{"compound": "polar o-phase (Pca21) HfO2 (010) film with 6 layers of metal ions and vacuum on both sides", "system": "polarization along c, HCl adsorbed on both sides, 2 per side per 26 Å² surface cell", "method": "one-shot HSE06 on r2SCAN+rVV10 orbitals and geometries", "remark": "this method missed its lab check; sensitive to the arrangement of H; the k-mesh can miss a band edge", "average bulk-referenced IP of the two surfaces [eV]": 9.52}
{"compound": "unsupported 6-cation-layer ZrO2 (100) slab cleaved from the monoclinic P21/c phase", "system": "HCl uptake: 2 per 28 Å² per face", "method": "HSE06 on r2SCAN+rVV10 geometries", "remark": "not checked against measurements; sensitive to the arrangement of H; the k-mesh can miss a band edge", "ionisation potential averaged over the two faces [eV]": 8.60, "electron affinity averaged over both surfaces [eV]": 4.04, "computed energy band gap (counting any surface states) [eV]": 4.6}
{"compound": "polar o-phase (Pca21) Hf0.5Zr0.5O2 (010) film with 4 layers of metal ions and vacuum on both sides", "system": "polar axis c, Hf and Zr in alternate planes, in-plane lattice relaxed, with areas as cut, bare", "method": "one-shot HSE06 on r2SCAN+rVV10 orbitals and geometries", "remark": "this method missed its lab check; the k-mesh can miss a band edge", "average bulk-referenced IP of the two surfaces [eV]": 8.62}